First-principles data

When an O atom (bonded to 2 Hf at 1.97 to 2.31 Å and 1 Zr at 2.16 Å; 3.5 Å from the defect's centre; 2.3 Å into the amorphous Hf0.5Zr0.5O2 from the SiO2/Hf0.5Zr0.5O2 interface nearest the channel's lower face) at interstitial H (charge -1; 4.4 Å into the amorphous Hf0.5Zr0.5O2 from the SiO2/Hf0.5Zr0.5O2 interface nearest the channel's lower face) in a stack of Hf$_{0.5}$Zr$_{0.5}$O$_2$/SiO$_2$ bilayer on (001) silicon is calculated with HSE06 ΔSCF (remark: atoms' shifts narrowly missed their lab check; one small model of the interface; includes a wider rearrangement of the stack; not converged with the cell's size), the O 1s core-level shift relative to the same atom in the defect-free structure is -0.31 eV. We ran r2SCAN ΔSCF on r2SCAN+rVV10 geometries on a surface O atom (bonded to 2 H and La; donating 2 H bonds to O; 0.5 Å above the adsorbate-free surface's top heavy atom) beside reacted acetylacetone (enol) (split into C5H7O2 (on La) and H (on O)) on hydroxylated hexagonal La$_2$O$_3$(0001) (10.0 OH/nm²) (areal coverage of 0.83 per square nanometer) (remark: its lab check passed, but had no case like this; one of several forms of this termination; the surface is metastable, as it has a lower form; the substrate's O line converged slowly; other products may be lower; a little less sure, as it converged slowly) and found that its XPS chemical shift of O 1s from the substrate component is 4.33 eV and its final-state component of the O 1s CLS (referenced to the substrate line) is 2.12 eV. When an O atom (neighbours Ga at 1.84 Å (which has 4 O), Ga at 1.89 Å (4 O), In at 2.35 Å (6 O), In at 2.54 Å (3 O); 3.66 Å from the defect) at an O vacancy holding one H (charge -1; as H on metal; the missing O was bonded to 1 In and 3 Ga; nearest metals Ga at 1.7 Å, Ga at 1.9 Å, Ga at 2.2 Å, In at 2.5 Å and Ga at 3.4 Å) in amorphous ternary oxide containing indium and gallium in a mole ratio of 1 to 2 is calculated with HSE06 ΔSCF on r2SCAN geometries (remark: not checked against measurements; a learned potential made the glass; it may ionize in a larger cell; metals trap two of the electrons, and in HSE06 such forms are almost never as stable as charge +1; without the cell's charged background, about 0.2 eV higher per unit of positive charge), the O 1s core-level shift (CLS) from the mean O binding energy in the pristine film is -0.21 eV. We ran HSE06 ΔSCF on r2SCAN geometries on an O atom (neighbours Ga at 1.75 Å (which has 4 O), Ga at 1.82 Å (3 O); 2.9 Å from the defect) at an O vacancy holding one H (charge -1; as H on metal; the missing O was bonded to 3 Ga; nearest metals Ga at 1.9 Å, Ga at 1.9 Å, Ga at 2.0 Å, Ga at 2.6 Å and Ga at 3.2 Å) in amorphous form of Ga$_2$O$_3$ (remark: not checked against measurements; a learned potential made the glass; metals trap two of the electrons; without the cell's charged background, about 0.2 eV higher per unit of positive charge) and found that its O 1s core-level shift (CLS) from the mean O binding energy in the pristine film is -0.89 eV. We ran r2SCAN ΔSCF on an O atom (bonded to 2 Si at 1.64 to 1.75 Å and 1 Ti at 2.18 Å; 3.3 Å from the defect's centre; 2.1 Å into the amorphous SiO2 from the electrode's outer plane) at F on O's site (2.0 Å into the amorphous SiO2 from the electrode's outer plane) in a stack of amorphous SiO2 between TiN(001) electrodes with 1.7 more O per nm² (remark: atoms' shifts narrowly missed their lab check; one small model of the interface) and found that its O 1s core-level shift relative to the same atom in the defect-free structure is -0.81 eV. We ran r2SCAN ΔSCF on an O atom (neighbours Ga at 1.86 Å (which has 4 O), In at 2.03 Å (4 O), Zn at 2.07 Å (4 O); 2.88 Å from the defect) at an O vacancy (charge +2; the missing O was bonded to 4 In; nearest metals In at 2.2 Å, In at 2.5 Å, In at 2.6 Å, In at 2.7 Å and In at 3.1 Å) in In-Ga-Zn oxide (amorphous, 3:1:1 metal atomic ratio) (remark: not checked against measurements; a learned potential made the glass; without the cell's charged background, about 0.2 eV higher per unit of positive charge) and found that its O 1s core-level shift (CLS) from the mean O binding energy in the pristine film is 0.73 eV. When an O atom (neighbours Ga at 1.86 Å (which has 4 O), Zn at 2.07 Å (4 O), Zn at 2.19 Å (4 O), In at 2.20 Å (5 O); 2.89 Å from the defect) at an O vacancy (charge 0; the missing O was bonded to 1 In, 1 Ga and 2 Zn; nearest metals Zn at 1.8 Å, In at 1.9 Å, Zn at 1.9 Å, Ga at 2.5 Å and Zn at 3.4 Å) in amorphous In-Ga-Zn oxide (In:Ga:Zn = 1:1:2) is calculated with LAK ΔSCF on r2SCAN geometries (remark: not checked against measurements; a learned potential made the glass), the O 1s core-level shift (CLS) from the mean O binding energy in the pristine film is 0.81 eV. We ran HSE06 ΔSCF on r2SCAN geometries on an O atom (neighbours Zn at 1.95 Å (which has 3 O), Zn at 1.99 Å (4 O), Ga at 2.06 Å (5 O), Zn at 2.11 Å (5 O); 2.63 Å from the defect) at an O vacancy (charge +2; the missing O was bonded to 4 Zn; nearest metals Zn at 2.2 Å, Zn at 2.6 Å, Zn at 2.8 Å, Ga at 3.1 Å and Zn at 3.3 Å) in amorphous Ga-Zn oxide (Ga:Zn = 1:2) (remark: not checked against measurements; a learned potential made the glass; includes a lasting rearrangement of the glass; without the cell's charged background, about 0.2 eV higher per unit of positive charge) and found that its O 1s core-level shift (CLS) from the mean O binding energy in the pristine film is 0.03 eV. We ran HSE06 ΔSCF on r2SCAN geometries on an O atom (neighbours Zn at 1.99 Å (which has 4 O), In at 2.11 Å (6 O), In at 2.12 Å (5 O); 3.23 Å from the defect) at an O vacancy (charge 0; the missing O was bonded to 3 In and 1 Zn; nearest metals In at 2.0 Å, In at 2.2 Å, In at 2.5 Å, Zn at 3.3 Å and In at 3.5 Å) in amorphous ternary oxide containing indium and zinc in a mole ratio of 5 to 1 (remark: not checked against measurements; a learned potential made the glass; it may ionize in a larger cell) and found that its O 1s core-level shift (CLS) from the mean O binding energy in the pristine film is -0.11 eV. When an O atom (bonded to 2 Si at 1.63 to 1.65 Å with an angle of 168°; 2.9 Å from the defect's centre; 1.3 Å into the amorphous SiO2 from the interface) at a regular Si-Si bond with added N (charge 0; spin moment 1 μB; 1.2 Å into the Si from the interface) in a stack of SiO$_2$/Si(001) system with nitrogen incorporation is calculated with PBEsol ΔSCF on HSE06 geometries (remark: atoms' shifts narrowly missed their lab check; one small model of the interface; the mean of any spin-split line), the ΔBE(O 1s) vs. the interior mean of defect-free amorphous SiO$_2$ is -0.47 eV. When an O atom (bonded to 2 Si at 1.62 Å with an angle of 128°; 2.5 Å from the defect's centre; 3.6 Å into the amorphous SiO2 from the interface) at interstitial H (charge 0; spin moment 1 μB; 1.8 Å into the amorphous SiO2 from the interface) in a stack of SiO$_2$/Si$_{0.5}$Ge$_{0.5}$(001) strained to Si is calculated with HSE06 ΔSCF (remark: atoms' shifts narrowly missed their lab check; one small model of the interface; the alloy is an ordered stand-in; the mean of any spin-split line), the O 1s core-level shift relative to the same atom in the defect-free structure is 0.07 eV. We ran HSE06 ΔSCF on an O atom (bonded to 1 H at 0.97 Å, 1 Si at 1.70 Å and 1 In at 2.23 Å; bonded to the added H; 0.6 Å into the amorphous SiO2 from the interface) at N on O's site with added H (charge +6; 0.2 Å into the amorphous InGaZnO4 from the interface) in a stack of model 2 of the amorphous SiO$_2$/amorphous InGaZnO$_4$ heterostructure (remark: atoms' shifts narrowly missed their lab check; one small model of the interface; includes a wider rearrangement of the stack; an unsure alignment; includes this model's interface dipole) and found that its ΔBE(O 1s) vs. the interior mean of defect-free amorphous InGaZnO$_4$ is 4.31 eV. When an O atom (neighbours Ga at 1.82 Å (which has 4 O), Ga at 1.90 Å (3 O), Zn at 1.96 Å (4 O); 3.5 Å from the defect) at an O vacancy (charge 0; the missing O was bonded to 3 Ga; nearest metals Ga at 1.5 Å, Ga at 1.9 Å, Ga at 2.1 Å, Zn at 3.2 Å and Zn at 3.6 Å) in amorphous ternary oxide containing gallium and zinc in a mole ratio of 1 to 1 is calculated with r2SCAN ΔSCF (remark: not checked against measurements; a learned potential made the glass; includes a lasting rearrangement of the glass), the O 1s core-level shift (CLS) from the mean O binding energy in the pristine film is -0.21 eV. We ran HSE06 ΔSCF on an O atom (bonded to 3 Al at 1.71 to 1.83 Å; 4.4 Å from the defect's centre; 5.0 Å into the amorphous Al2O3 from the interface at the Ga face (0001) of Al0.25Ga0.75N) at an O vacancy (charge +2; 3.6 Å into the amorphous Al2O3 from the interface at the Ga face (0001) of Al0.25Ga0.75N) in a stack of Al$_{0.25}$Ga$_{0.75}$N(0001)–Al$_2$O$_3$ interface structure (remark: atoms' shifts narrowly missed their lab check; one small model of the interface; the glass has partly ordered; includes a wider rearrangement of the stack) and found that its ΔBE(O 1s) vs. the interior mean of defect-free amorphous Al$_2$O$_3$ is 0.20 eV. When an O atom (of a hydroxyl; neighbours In at 2.13 Å (which has 6 O), Ga at 2.20 Å (5 O), In at 2.25 Å (6 O); H at 0.974 Å; 0.97 Å from the defect) at interstitial H (charge +1; as a hydroxyl; nearest metals Ga at 2.2 Å, In at 2.6 Å, In at 2.6 Å, In at 2.7 Å and In at 2.7 Å) in amorphous ternary oxide containing indium and gallium in a mole ratio of 3 to 1 is calculated with r2SCAN ΔSCF (remark: a learned potential made the glass; without the cell's charged background, about 0.2 eV higher per unit of positive charge), the O 1s core-level shift (CLS) from the mean O binding energy in the pristine film is 1.81 eV. We ran PBEsol ΔSCF on r2SCAN geometries on the Mg–Y complex (Mg$_\text{Hf}$–Y$_\text{Zr}$) in ordered Hf$_{0.5}$Zr$_{0.5}$O$_2$ (Pc, #7) (polar orthorhombic phase, Hf and Zr in alternate (001) planes, charge -1, atom: O with 1 O at 1.50 Å, 1 Mg at 2.22 Å, 1 Y at 2.29 Å and 1 Zr at 2.34 Å, 2.2 Å from the defect) (remark: such values missed their lab check; less sure, as charge may have moved towards the hole) and found that its O 1s core-level shift relative to the same site in the perfect crystal is 2.13 eV and its O 1s binding energy minus its site-averaged value in the defect-free lattice is 1.90 eV. We ran PBEsol ΔSCF on r2SCAN+rVV10 geometries on an O atom (in C8H24N4O3Ta; bonded to C, O and Ta) of the adsorbed product of the step O-Ta(NMe2)4* + O3 → O-Ta(NMe2)3(NMeCH2-OOOH)* (earlier: Ta(NMe2)5 binds at O-H and loses NMe2 as HNMe2) on low-cristobalite SiO$_2$ (101) facet terminated by single silanols at 4.9/nm² (areal coverage of 0.61 per square nanometer) (remark: not checked against measurements; the product may have lower forms; less sure, as electrons probably drifted into a level that the hole pulls down) and found that its O 1s binding energy shift relative to O bonded to O in gas-phase O$_3$ is -3.00 eV. We ran HSE06 ΔSCF on an O atom (bonded to 1 Si at 1.70 Å and 2 Al at 1.85 to 1.94 Å; 4.7 Å from the defect's centre; 0.8 Å into the amorphous Al2O3 from the interface) at an O vacancy (charge +2; 2.6 Å into the amorphous Al2O3 from the interface) in a stack of Al$_2$O$_3$ on SiO$_2$ (both amorphous) (remark: atoms' shifts narrowly missed their lab check; one small model of the interface) and found that its ΔBE(O 1s) vs. the interior mean of defect-free amorphous Al$_2$O$_3$ is 2.39 eV. We ran PBEsol ΔSCF on r2SCAN+rVV10 geometries on an O atom (bonded to Ru; accepting an H bond from O) of intact adsorbed RuO4 on ($\bar{1}$11) face of monoclinic-phase HfO$_2$ hydroxylated to 2.3 terminal and 2.3 bridging OH nm⁻² with 2.3 coadsorbed H$_2$O nm⁻² (areal coverage of 0.76 per square nanometer) (remark: not checked against measurements; a bond of the surface opens; less sure, as electrons probably drifted into a level that the hole pulls down) and found that its O 1s core-level shift (CLS) from the line of O bound to Ru in gas-phase RuO$_4$ is -3.93 eV. We ran HSE06 ΔSCF on r2SCAN geometries on an O atom (neighbours Ga at 1.94 Å (which has 4 O), Zn at 2.00 Å (5 O), Zn at 2.03 Å (4 O), In at 2.17 Å (5 O); 2.52 Å from the defect) at an O vacancy (charge +2; the missing O was bonded to 1 In, 1 Ga and 2 Zn; nearest metals Ga at 2.2 Å, Zn at 2.2 Å, Zn at 2.3 Å, In at 2.5 Å and Zn at 2.9 Å) in In-Ga-Zn oxide (amorphous, 1:3:6 metal atomic ratio) (remark: not checked against measurements; a learned potential made the glass; without the cell's charged background, about 0.2 eV higher per unit of positive charge) and found that its O 1s core-level shift (CLS) from the mean O binding energy in the pristine film is 0.91 eV. We ran r2SCAN ΔSCF on an O atom (neighbours Ga at 1.84 Å (which has 4 O), Ga at 1.91 Å (5 O), In at 2.22 Å (5 O); 2.49 Å from the defect) at an O vacancy (charge 0; the missing O was bonded to 1 In and 2 Ga; nearest metals Ga at 1.5 Å, In at 1.9 Å, Ga at 2.4 Å, Ga at 3.3 Å and Ga at 3.7 Å) in In-Ga-Zn oxide (amorphous, 2:3:1 metal atomic ratio) (remark: not checked against measurements; a learned potential made the glass) and found that its O 1s core-level shift (CLS) from the mean O binding energy in the pristine film is -0.23 eV. We ran HSE06 ΔSCF on r2SCAN geometries on an O atom (neighbours Zn at 1.89 Å (which has 4 O), In at 2.01 Å (5 O), In at 2.12 Å (6 O)) in In-Ga-Zn oxide (amorphous, 1:4:1 metal atomic ratio) (pristine structure from quench run 5) (remark: not checked against measurements; a learned potential made the glass) and found that its O 1s core-level shift (CLS) from the mean O binding energy in the pristine film is -0.51 eV. We ran r2SCAN ΔSCF on HSE06 geometries on an O atom (bonded to 1 Al at 1.71 Å and 2 Zn at 1.90 to 1.93 Å; 4.3 Å from the defect's centre; 0.1 Å into the amorphous Al2O3 from the interface) at an O vacancy with 2 N in place of 2 O beside it (charge 0; 1.3 Å into the amorphous Al2O3 from the interface) in a stack of Al$_2$O$_3$ on InGaZn$_4$O$_7$ (both amorphous) (remark: atoms' shifts narrowly missed their lab check; one small model of the interface; includes a wider rearrangement of the stack; atoms move off their sites) and found that its ΔBE(O 1s) vs. the interior mean of defect-free amorphous Al$_2$O$_3$ is -1.05 eV. We ran HSE06 ΔSCF on an O atom (bonded to 1 Si at 1.64 Å and 1 Hf at 1.96 Å with an angle of 127°; 2.0 Å into the amorphous SiO2 from the SiO2/HfO2 interface nearest the channel's upper face) in a stack of HfO2/SiO2 on Si0.5Ge0.5(001) strained to Si (remark: atoms' shifts narrowly missed their lab check; one small model of the interface; the alloy is an ordered stand-in; a final state kept from drawing electrons into an empty level) and found that its O 1s BE shift (vs. mean line inside the a-SiO$_2$ on top of the channel) is -0.70 eV. When an O atom (neighbours Zn at 1.96 Å (which has 4 O), In at 2.15 Å (5 O), In at 2.15 Å (4 O), Zn at 2.21 Å (5 O); 2.2 Å from the defect) at an O vacancy (charge +2; the missing O was bonded to 1 In and 3 Zn; nearest metals Zn at 2.0 Å, Zn at 2.1 Å, Zn at 2.5 Å, In at 2.8 Å and In at 2.9 Å) in amorphous ternary oxide containing indium and zinc in a mole ratio of 1 to 2 is calculated with HSE06 ΔSCF on r2SCAN geometries (remark: not checked against measurements; a learned potential made the glass; includes a lasting rearrangement of the glass; without the cell's charged background, about 0.2 eV higher per unit of positive charge), the O 1s core-level shift (CLS) from the mean O binding energy in the pristine film is 0.43 eV. When an O atom (of a hydroxyl; neighbours In at 2.16 Å (which has 6 O), In at 2.19 Å (5 O), In at 2.63 Å (6 O); H at 0.978 Å; 0.98 Å from the defect) at two interstitial H from a split H2 (charge 0; as one H on metal and a hydroxyl; the metals nearest to either H are In at 1.9 Å, In at 2.1 Å, In at 2.6 Å, In at 2.6 Å and In at 3.1 Å) in amorphous form of In$_2$O$_3$ is calculated with HSE06 ΔSCF on r2SCAN geometries (remark: a learned potential made the glass; includes a lasting rearrangement of the glass), the O 1s core-level shift (CLS) from the mean O binding energy in the pristine film is 1.35 eV. We ran LAK ΔSCF on r2SCAN geometries on an O atom (neighbours Ga at 1.84 Å (which has 4 O), In at 2.18 Å (6 O), In at 2.26 Å (5 O); 2.58 Å from the defect) at interstitial H (charge -1; as H on metal; nearest metals Ga at 1.6 Å, In at 2.5 Å, In at 2.8 Å, In at 3.0 Å and Ga at 3.2 Å) in amorphous In-Ga oxide (In:Ga = 2:1) (remark: not checked against measurements; a learned potential made the glass; usually not the lowest form at this charge; without the cell's charged background, about 0.2 eV higher per unit of positive charge) and found that its O 1s core-level shift (CLS) from the mean O binding energy in the pristine film is 0.09 eV. We ran r2SCAN ΔSCF on HSE06 geometries on an O atom (bonded to 3 Hf at 1.92 to 2.13 Å; 3.9 Å from the defect's centre; 3.2 Å into the amorphous HfO2 from the other interface) at an O vacancy (charge +2; 5.5 Å into the amorphous HfO2 from the interface) in a stack of HfO$_2$ on SiO$_2$ (both amorphous) (remark: atoms' shifts narrowly missed their lab check; one small model of the interface) and found that its ΔBE(O 1s) vs. the interior mean of defect-free amorphous HfO$_2$ is 0.32 eV. When an O atom (bonded to 2 Hf at 1.93 to 1.96 Å with an angle of 139°; 3.7 Å from the defect's centre; 6.6 Å into the amorphous HfO2 from the other interface) at an O vacancy (charge 0; 6.2 Å into the amorphous HfO2 from the interface) in a stack of monolayer WS$_2$ capped with amorphous HfO$_2$ is calculated with r2SCAN ΔSCF on HSE06+D3(BJ) geometries (remark: atoms' shifts narrowly missed their lab check; one small model of the interface), the ΔBE(O 1s) vs. the interior mean of defect-free amorphous HfO$_2$ is -0.59 eV. When an O atom (bonded to 1 Si at 1.60 Å and 1 Hf at 2.00 Å with an angle of 101°; 2.3 Å from the defect's centre; 1.4 Å into the amorphous SiO2 from the interface) at interstitial H (charge -1; 2.5 Å into the amorphous SiO2 from the interface) in a stack of Hf$_{0.5}$Zr$_{0.5}$O$_2$ on SiO$_2$ (both amorphous) is calculated with PBEsol ΔSCF on HSE06 geometries (remark: atoms' shifts narrowly missed their lab check; one small model of the interface; includes this model's interface dipole), the ΔBE(O 1s) vs. the interior mean of defect-free amorphous Hf$_{0.5}$Zr$_{0.5}$O$_2$ is -0.09 eV, the initial-state contribution to the O 1s core-level shift relative to the mean line position inside defect-free amorphous Hf$_{0.5}$Zr$_{0.5}$O$_2$ is -1.00 eV and the O 1s binding energy shift arising from final-state effects, relative to the average line inside the amorphous Hf$_{0.5}$Zr$_{0.5}$O$_2$ in the absence of the defect is 0.91 eV. We ran LAK ΔSCF on r2SCAN geometries on an O atom (neighbours Ga at 1.89 Å (which has 4 O), Zn at 1.97 Å (4 O), Zn at 2.06 Å (4 O), Zn at 2.08 Å (3 O); 2.61 Å from the defect) at an O vacancy holding one H (charge -1; as H on metal; the missing O was bonded to 2 Ga and 2 Zn; nearest metals Zn at 1.3 Å, Ga at 1.9 Å, Ga at 2.4 Å, Zn at 2.5 Å and Zn at 2.9 Å) in In-Ga-Zn oxide (amorphous, 1:1:4 metal atomic ratio) (remark: not checked against measurements; a learned potential made the glass; metals trap two of the electrons, and in HSE06 such forms are almost never as stable as charge +1; without the cell's charged background, about 0.2 eV higher per unit of positive charge) and found that its O 1s core-level shift (CLS) from the mean O binding energy in the pristine film is 0.67 eV. We ran PBEsol ΔSCF on r2SCAN geometries on the Y–O complex (Y$_\text{Al}$–O$_\text{i}$) in α-alumina (R$\bar{3}$c, #167) (charge 0, atom: O with 1 O at 1.43 Å and 3 Al at 1.85 to 1.97 Å, bonded to the defect's own O) (remark: such values missed their lab check) and found that its O 1s core-level shift relative to the perfect crystal is 2.17 eV.